Computed values

F on O's site in amorphous In-Zn oxide (In:Zn = 1:3) (at an O site originally bonded to In at 2.08 Å, In at 2.11 Å, Zn at 2.15 Å, In at 2.35 Å) was studied in DFT-r2SCAN (remark: a learned potential made the glass; not checked against measurements; one site in one model; in a larger cell the conduction band may take its electrons), where its (1+/1−) transition level below the conduction band equals -1.97 eV.
Within ωB97M-V//ωB97X-D3(BJ), gaseous MoO2Cl(OtBu) (name: (tert-butoxo)chlorodioxomolybdenum) is found to have a cation relaxation energy (E$_{relaxed}$ − E$_{neutral}$ geometry) of -0.84 eV and an energy of the relaxed anion relative to the anion at the neutral geometry of -0.92 eV.
a-Al$_{2}$O$_{3}$/a-InGaZn$_{4}$O$_{7}$ interface with a nearby oxygen vacancy (2.6 Å into the amorphous InGaZn4O7 from interface 2, total charge 0, reaction: the O vacancy + H2 → 2 H on its cations) was studied in DFT-HSE06 (remark: one path at one site in one model; not checked against measurements), where its saddle-point energy relative to the neutral site and H$_{2}$ at infinite separation equals 1.82 eV and its FS energy referenced to the separated reactants, neutral site and gas-phase H$_{2}$ equals 0.51 eV.
A molybdenum-on-aluminum substitution in alpha-Al$_{2}$O$_{3}$ (BTE-RTA, T = 300 K, q = +3, n$_{def}$ = 1e20 cm⁻³, carrier-phonon scattering not included) was studied in r2SCAN + T-matrix and Boltzmann transport (remark: this method missed its lab check on dopants that give free carriers; the defect's scattering is probably a little low; may not be converged in the phonon mesh), where its frequency below which phonons contribute 50% of κ$_{L}$ equals 3.9 THz and its phonon MFP at 50% thermal conductivity accumulation equals 46 nm.
a pseudomorphic Mo overlayer on Nb(100) was studied in RPBE (remark: the same calculation in r2SCAN+rVV10 missed its lab check on wetting), where its formation energy per atom of monolayer 1 relative to the unstrained bulk metal (negative = wetting) equals 0.37 eV, its ΔE per atom for adding monolayer 2 from unstrained bulk metal equals 0.10 eV, its ΔE per atom for adding monolayer 3 from unstrained bulk metal equals 0.15 eV, its energy per unit area to cover the bare substrate with one monolayer taken from the bulk metal equals 0.54 J m⁻², its adsorption energy per atom of the first monolayer, free-atom reference (positive = exothermic) equals 5.28 eV and its energy of the substrate-capped first monolayer relative to the uncapped overlayer, per film atom equals -0.51 eV.
Within DFT-r2SCAN, an O atom (bonded to 1 In and 2 Ga; 3.49 Å from the defect) at an O vacancy holding one H (charge -1; as H on metal; the missing O was bonded to 2 Ga and 1 Zn; nearest metals Ga at 1.9 Å, Zn at 2.5 Å, Ga at 2.9 Å, Ga at 3.1 Å and In at 3.6 Å) in amorphous InGaZnO4 (remark: such values missed their lab check; a learned potential made the glass; metals trap two of the electrons, and in HSE06 such forms are almost never as stable as charge +1; includes a lasting rearrangement of the glass) is found to have a nuclear quadrupole coupling constant C_Q of ¹⁷O of 5.13 MHz and an asymmetry parameter η of the electric field gradient tensor of 0.29.
A carbon interstitial defect in baddeleyite-type HfO$_{2}$ (μ$_{tot}$(q = +3) = 1 μB, μ$_{tot}$(q = +2) = 0 μB, q = +3 in a metastable atomic configuration) was studied in HISS (remark: one charge is never the lowest (negative U); such values missed their lab check), where its PL FWHM (0 K, electron capture, initial charge +3) equals 0.66 eV.
Within PBE0-D3(BJ)/SMD//B3LYP-D4, the aqueous cleavage of the B-O bond of B(OH)2-OSi(OH)3 (a cluster model of borosilicate glass) by NH2OH (by its O) (3 further explicit waters, etchant at 1 mol/L, an alternative to the lowest path found, associative path) (remark: this method missed its lab check) is found to have a Δ‡G at 25 °C (greatest increase from the reactants or any preceding local minimum) of 53.0 kJ/mol.
A vacancy of B next to interstitial H in BN [F-43m] (charge 0, C3v symmetry, local vibrational mode: the only one, mainly a stretch of N-H) was studied in RPBE at r2SCAN's lattice, where its harm. freq. equals 3220 cm-1.
Within RPBE//rev-vdW-DF2, Ru(cyclo[CCHCHCHCHCH])(chd) adsorbed on Ru(0001) precovered with 2.5 CN per nm² (1.59 nm² cell, chd: 1,3-cyclohexadiene) (remark: the same calculation in rev-vdW-DF2 missed its lab check on clean surfaces) is found to have a formation energy relative to Ru(s), CH$_{4}$(g) and H$_{2}$(g) of 13.93 eV and a coverage-induced change in adsorption energy from the clean surface (positive if weaker) of -0.33 eV.
Within PBEsol at r2SCAN's lattice, a hydrogen interstitial defect in β-Si$_{3}$N$_{4}$ (charge +1, C3 symmetry, local vibrational mode: the highest of 3, mainly a stretch of N-H) (remark: rough, as the stretch pulls hard on its neighbours) is found to have a harm. freq. of 2099 cm-1.
The nitrogen–nitrogen complex (N$_{\mathrm{O}}$–N$_{\mathrm{O}}$) in α-quartz SiO$_{2}$ (charge -1, spin 1/2, about C1 symmetry, nucleus: Si with 2 N at 1.64 to 1.67 Å and 2 O at 1.65 Å, 1.67 Å from the atom with the most spin) was studied in DD-PBE0 on HSE06 geometries (remark: HSE06, which gave the structure, may spread the hole too far), where its net spin within the atom's Voronoi cell equals -0.024 electrons.